r2SCAN run on Cs2Li2CdHgSe4 (space group C222) finished: shear modulus (Hill average) = 14.42 GPa, Young's modulus (Hill average) = 36.08 GPa, highest zone-centre vibration of the computed cell = 319.2 cm⁻¹, energy of mixing from CsLiHgSe2 and CsLiCdSe2 in the I-4m2 structure = 0.450 meV/atom, Poisson's ratio (Hill average) = 0.252, longitudinal speed of sound in a polycrystal = 2.884 km/s
PET-OMat-S (machine-learned potential) run on Al2Mo5 (space group R-3m) finished: shear modulus (Hill average) = 70.63 GPa, Young's modulus (Hill average) = 188.1 GPa, elastic constant C11 = 305.1 GPa, elastic constant C12 = 151.8 GPa, elastic constant C13 = 109.6 GPa, elastic constant C33 = 320.4 GPa
SevenNet-0 (machine-learned potential) run on Sr4Ni4Sn2SiGe5 (space group Cm) finished: shear modulus (Hill average) = 18.79 GPa, Young's modulus (Hill average) = 51.53 GPa, highest zone-centre vibration of the computed cell = 294.4 cm⁻¹, energy of mixing from Sr2Ni2SnSi3 and Sr2Ni2SnGe3 in the Cm structure = 8.103 meV/atom, Poisson's ratio (Hill average) = 0.371, longitudinal speed of sound in a polycrystal = 3.930 km/s
MACE-MPA-0 (machine-learned potential) run on Ba4Mn3NiAs4N2 (space group P1) finished: shear modulus (Hill average) = 25.61 GPa, Young's modulus (Hill average) = 63.70 GPa, highest zone-centre vibration of the computed cell = 737.7 cm⁻¹, Poisson's ratio (Hill average) = 0.244, longitudinal speed of sound in a polycrystal = 3.543 km/s, transverse speed of sound in a polycrystal = 2.063 km/s